When SrMgS<sub>2</sub>O<sub>8</sub> (R-3, rhombohedral) is calculated with r2SCAN (remark: without LO-TO splitting), the highest zone-center phonon is 1178 cm⁻¹.

When Mg<sub>2</sub>Nb<sub>2</sub>O<sub>7</sub> (C2/m, monoclinic) is calculated with r2SCAN (remark: without LO-TO splitting), the highest zone-center phonon is 923 cm⁻¹.

We ran r2SCAN on B2 cobalt monoaluminide (Pm-3m, cubic) (ε<sub>biax</sub> = +3% in the (111) plane) (remark: without LO-TO splitting) and found that its highest zone-center phonon is 359 cm⁻¹.

When GaAl2B2N5 (Imm2) (at 2 GPa) is calculated with PBEsol (remark: without LO-TO splitting), the highest zone-center phonon is 992 cm⁻¹.

We ran PBEsol on Ga<sub>2</sub>Al<sub>2</sub>N<sub>3</sub>P (P3m1, trigonal) (+1.6% biaxial (0001) strain at constant perpendicular cell length) (remark: without LO-TO splitting) and found that its highest zone-center phonon is 700 cm⁻¹.

When KAg2Sb (Fm-3m) is calculated with PBEsol (remark: without LO-TO splitting), the highest zone-center phonon is 184 cm⁻¹.

When CoPt<sub>2</sub>NiSi<sub>2</sub> (R3m, rhombohedral) (ε<sub>biax</sub> = +1.5% in the (0001) plane) is calculated with SevenNet-0 (machine-learned potential) (remark: doubtful: it relaxed to a cell whose proportions differ from the given one's by over 8%; without LO-TO splitting), the highest zone-center phonon is 335 cm⁻¹.

We ran LDA on B2 PtAl (Pm-3m) (remark: without LO-TO splitting) and found that its highest zone-center phonon is 227 cm⁻¹.

When GaAlNAs (Cc, monoclinic) is calculated with PBEsol (remark: without LO-TO splitting), the highest zone-center phonon is 652 cm⁻¹.

When SiBiSe3 (P-31m) (on the lattice of SiBiTe3) is calculated with rVV10 (remark: without LO-TO splitting), the highest zone-center phonon is 509 cm⁻¹.

When LiIn2SbTe2 (I-4m2) is calculated with rev-vdW-DF2 (remark: without LO-TO splitting), the highest zone-center phonon is 337 cm⁻¹.

When cobalt digermanide (Pnnm, orthorhombic) is calculated with r2SCAN (remark: without LO-TO splitting), the highest zone-center phonon is 302 cm⁻¹.

When Sc6S2Se2Te5 (C2/m) is calculated with rVV10 (remark: without LO-TO splitting), the highest zone-center phonon is 321 cm⁻¹.

We ran PBEsol on Zr2Pd3Ag (P4mm) (remark: without LO-TO splitting) and found that its highest zone-center phonon is 206 cm⁻¹.

When NaAgAl<sub>2</sub>S<sub>2</sub>Te<sub>2</sub> (C2, monoclinic) is calculated with PBEsol (remark: without LO-TO splitting), the highest zone-center phonon is 424 cm⁻¹.

We ran HSE06 on MgZr2Rh (P4mm) (+1.5% uniaxial strain along [110]) (remark: without LO-TO splitting) and found that its highest zone-center phonon is 285 cm⁻¹.